Formula; Space group; Case; Functional; Energy relative to the unstrained cell [meV/atom]; Mean in-plane stress, positive in tension [GPa]
TaNbN₂; C2, monoclinic; biaxial ε_∥ = -0.5%, (010) plane; PET-MAD-S 1.6 (machine-learned potential); 1.058; -2.892